Calculated properties

At the rVV10+SOC level, tetragonal nickel dioxide (space group No. 136) (remark: doubtful: it includes the strain energy of another functional's geometry) shows an energy relative to the P-3m1 structure of 79.72 meV/atom.
At the AM05 level, monoclinic Ge3Sn4 (space group No. 12) (remark: doubtful: it includes the strain energy of another functional's geometry) shows an energy relative to the P-3m1 structure of 11.24 meV/atom.
According to OFR2, tetragonal MgIr2Sn2 (space group No. 129) has an energy relative to the P-3m1 structure of 211.4 meV/atom.
According to r²SCAN+D3(BJ), MgTe (space group F-43m) has an energy relative to the P-3m1 structure of -67.09 meV/atom.